Q: What does GGA-PBEsol give for the (10-10) surface plane of La3CoAl3Sn2 in #189 (19.2 Å film)?
A: The density of states within about 0.2 eV of the Fermi level is 0.633 states/eV per atom.

Q: What does r2SCAN+rVV10 give for the (11-20) surface plane of Ni3Ga2Al in #164 (8.1 Å film)?
A: The density of states within about 0.2 eV of the Fermi level is 0.493 states/eV per atom.

Task: estimate the TM result for the (1 1 0) surface plane of half-Heusler ZrRuSb (15.5 Å film).
Answer: density of states within about 0.2 eV of the Fermi level 1.107 states/eV per atom

Q: What does HSE give for the (0 0 1) surface plane of Pd2Ni in #139 (16.3 Å film) (remark: doubtful: the cells may be in different spin or electronic states, so their differences needn't come from the stated change)?
A: The density of states within about 0.2 eV of the Fermi level is 0.321 states/eV per atom, the spin polarisation near the Fermi level is -31.05 % and the largest spin moment on one atom is 1.425 μB.

Task: estimate the HSEsol result for a (11-20) film of NiAuSnSb (about 10 Å thick (on the ordered crystal's own axes), with Ge for the outermost Sn).
Answer: density of states within about 0.2 eV of the Fermi level 0.403 states/eV per atom

Task: estimate the HISS+SOC result for Ca2LaCu in #99.
Answer: density of states within about 0.2 eV of the Fermi level 0.987 states/eV per atom and mean Fermi velocity 2.969 10⁵ m/s

Task: estimate the HSE result for the (0 1 0) surface plane of BaMgAuGa2 in #44 (11.4 Å film).
Answer: density of states within about 0.2 eV of the Fermi level 0.510 states/eV per atom

Task: estimate the r²SCAN result for the (110) surface of MnCu2Al Heusler alloy in Fm-3m (4.1 Å film).
Answer: density of states within about 0.2 eV of the Fermi level 0.490 states/eV per atom and largest spin moment on one atom 4.292 μB

Task: estimate the GGA-PBEsol result for Sr2N2F in #15.
Answer: density of states within about 0.2 eV of the Fermi level 0.324 states/eV per atom

Task: estimate the r²SCAN result for the (10-10) surface plane of Y2RhGa3 in #194 (4.7 Å film).
Answer: density of states within about 0.2 eV of the Fermi level 0.826 states/eV per atom

Task: estimate the r2SCAN+SOC result for Nb3Au in #123.
Answer: density of states within about 0.2 eV of the Fermi level 0.881 states/eV per atom and mean Fermi velocity 3.701 10⁵ m/s

Task: estimate the GAM result for the (1 0 0) surface plane of Ni2AuZn in #59 (8.5 Å film) (remark: doubtful: the cells may differ in a second way, such as a distortion that only some of them made, so their differences needn't come from the stated change).
Answer: density of states within about 0.2 eV of the Fermi level 0.977 states/eV per atom

Q: What does HSEsol+SOC give for the (110) surface of AuInSn in F-43m (9.3 Å film)?
A: The density of states within about 0.2 eV of the Fermi level is 0.269 states/eV per atom.

Task: estimate the r²SCAN result for a film with its surfaces parallel to the (001) planes of CaIn2Ir4Sn4 (about 14 Å thick (on the ordered crystal's own axes), with Ge for the outermost Sn).
Answer: density of states within about 0.2 eV of the Fermi level 0.423 states/eV per atom

Q: What does vdW-DF-cx give for the (10-10) surface plane of Zr3Co2PdAl3 in #189 (18.0 Å film)?
A: The density of states within about 0.2 eV of the Fermi level is 0.730 states/eV per atom.

Task: estimate the vdW-DF-cx result for the (0 1 0) surface plane of Ti2VSi2Ge in #65 (10.7 Å film).
Answer: density of states within about 0.2 eV of the Fermi level 0.647 states/eV per atom

Task: estimate the DFT-LDA result for the (1 1 0) surface plane of Cu4Si in #87 (11.9 Å film).
Answer: density of states within about 0.2 eV of the Fermi level 0.299 states/eV per atom

Q: What does r²SCAN give for RhCu2In in #119?
A: The density of states within about 0.2 eV of the Fermi level is 0.324 states/eV per atom and the mean Fermi velocity is 7.887 10⁵ m/s.

Task: estimate the BEEF-vdW result for the (10-10) surface plane of Hf5In in #189 (18.8 Å film).
Answer: density of states within about 0.2 eV of the Fermi level 0.982 states/eV per atom

Task: estimate the r²SCAN result for the (0 1 0) surface plane of ScNiGa2 in #63 (4.7 Å film) (remark: doubtful).
Answer: density of states within about 0.2 eV of the Fermi level 0.729 states/eV per atom

Q: What does DFT-LDA give for the (1 0 0) surface plane of Mg3Au2Zn2 in #65 (10.1 Å film) (remark: doubtful)?
A: The density of states within about 0.2 eV of the Fermi level is 0.330 states/eV per atom.

Q: What does GGA-PBEsol give for the (0 0 1) surface plane of Nb6WMo5 in #71 (13.6 Å film)?
A: The density of states within about 0.2 eV of the Fermi level is 0.842 states/eV per atom.

Task: estimate the GGA-PBEsol result for the (10-10) surface plane of Ba2LaAg6 in #191 (7.2 Å film) (remark: doubtful).
Answer: density of states within about 0.2 eV of the Fermi level 0.704 states/eV per atom

Task: estimate the DFT-LDA result for GeSi3C3Sn in #38.
Answer: density of states within about 0.2 eV of the Fermi level 0.096 states/eV per atom